First-principles data

compound	symmetry	functional	magnetic moment per atom [μ_B/atom]	measured
SrRuO3	C2/c	r²SCAN	0.07	SrRuO3 (Pnma): saturation moment per atom 0.32 μB